Simulation summary

- SrSnTeO₆ (P312): TASK computed offset of the lowest direct gap above the band gap from the TASK meta-GGA 0.16 eV
- Cd4OSe3 (P-43m): TASK computed offset of the lowest direct gap above the band gap from the TASK meta-GGA 0.00 eV
- Sr₅W₂N₇ (P-1): TASK computed offset of the lowest direct gap above the band gap from the TASK meta-GGA 0.00 eV
- K₄BeP₂ (R-3m): TASK computed offset of the lowest direct gap above the band gap from the TASK meta-GGA 0.00 eV
- K₃AuGe₄ (Pmmn): TASK computed offset of the lowest direct gap above the band gap from the TASK meta-GGA 0.13 eV
- Li₂NiO₃ (C2/m): TASK computed offset of the lowest direct gap above the band gap from the TASK meta-GGA 0.14 eV
- TiNb₂O₆ (P4₂nm): TASK computed offset of the lowest direct gap above the band gap from the TASK meta-GGA 0.01 eV
- cassiterite (SnO₂): TASK computed offset of the lowest direct gap above the band gap from the TASK meta-GGA 0.00 eV